| compound | space group | case | functional | remark | static ε_r |
|---|---|---|---|---|---|
| glaserite-type K3NaCr2O8 | - | - | PBE | - | 11 |
| orthorhombic GaAl2PAs2 | Imm2, #44 | cell parameters taken from InAl2PAs2 | PBE | doubtful | 14 |
| trigonal ordered In0.5Al0.5N | P3m1, #156 | cell parameters taken from GaAlN2 | PBEsol | - | 9 |
| trigonal ordered Mg0.5Zn0.5O | P3m1, #156 | +1.5% equibiaxial strain in (0001) | LDA | - | 8 |